AlB5N6 (space group R3) by DFT-PBEsol (remark: without LO-TO splitting) => ω_max(Γ) 1050 cm-1
Cd2Ge2AsP2Sb (space group C2), same cell size and shape as Cd2Sn2AsP2Sb by DFT-PBEsol (remark: without LO-TO splitting) => ω_max(Γ) 278 cm-1
CuBSSe (space group Cc) by PBEsol+U => polycrystalline transverse sound velocity 3.328 km s⁻¹, Debye temperature ΘD from the average sound velocity 444.2 K
GaAl2P3 (space group P3m1), P = 0.5 GPa by GLLB-SC => computed bandgap energy 2.66 eV
TaSiP (space group P4/nmm) by rev-vdW-DF2 => softest optical mode frequency at q = 0 (negative if unstable) 95.56 cm-1
Al6P5As (space group P-4m2) by DFT (r2SCAN) => softest optical mode frequency at q = 0 (negative if unstable) 83.46 cm-1, lattice thermal conductivity (κxx + κyy + κzz)/3 at 300 K 55.95 W m⁻¹ K⁻¹, κph(300 K) perpendicular to the c axis 65.44 W m⁻¹ K⁻¹, phonon thermal conductivity along the c-axis at 300 K 36.96 W m⁻¹ K⁻¹, average lattice thermal conductivity of the isotopically pure crystal at 300 K 55.95 W m⁻¹ K⁻¹
Ba2SnS4 (space group Ama2) by PBEsol+D3 (remark: doubtful: it includes the strain energy of another functional's geometry) => ΔHf -1.54 eV atom⁻¹
Rb3AuCl2 (space group I4/mmm) by hybrid DFT (HSE06) => mean atomic volume 39.6 Å3/atom